Simulation summary

| compound | symmetry | method | remark | formation energy per atom [eV/atom] |
|---|---|---|---|---|
| monoclinic Sn$_2$NbTe$_6$ | C2/m | r²SCAN+rVV10 | doubtful: it includes the strain energy of another functional's geometry | -0.2 |